Computed values

r²SCAN run on Pb₃Si₁₃ (R3m), at 4 GPa finished: volume per atom = 22.1 Å³/atom